Calculated properties

GW (G₀W₀@HSE06) gives hexagonal CaAgBi (space group P6_3mc) a calculated band gap of 0.1 eV.
r2SCAN meta-GGA gives trigonal Hf2MnZn6 (space group P-3m1) a calculated band gap of 0.0 eV.
HSE06 hybrid DFT predicts that monoclinic Na4CrSbO6 (space group C2) has a calculated band gap of 4.2 eV.
HSE06 hybrid DFT gives orthorhombic KYMo2O8 (space group Pbcn) a calculated band gap of 5.0 eV.
HSE06 hybrid DFT gives YCuSnTeSe2 (space group Cmcm) a calculated band gap of 0.9 eV.
r²SCAN+rVV10 gives C14H8N2O6U (space group P-1) a calculated band gap of 1.4 eV.
r2SCAN meta-GGA predicts that tetragonal ScRh2IrB (space group P4/mmm) has a calculated band gap of 0.0 eV.
r2SCAN meta-GGA gives monoclinic Sc2V4Al3C3 (space group C2/c) a calculated band gap of 0.0 eV.